DFT results

a bilayer of GaSe-type GaInS2 (S-Ga-In-S from the bottom) sliding from AbbA BaaB to AbbA CbbC stacking, sites lettered from the bottom, anions in capitals; r²SCAN+rVV10 (remark: not checked against measurements); magnitude of the electrostatic potential step across a lone GaSe-type GaInS2 layer on this lattice: 0.405 V; change in the electrostatic potential discontinuity, top-side minus bottom-side vacuum: -3.8 mV; switchable vertical polarization in 2D (half the absolute difference in areal dipole density between the two states): 0.017 pC/m; interlayer binding energy (in AbbA BaaB stacking): 15.20 meV/Å²; ΔE_s per unit cell, starting from AbbA BaaB stacking: 16.82 meV per unit cell; sliding barrier per area (out of AbbA BaaB stacking): 1.411 meV/Å²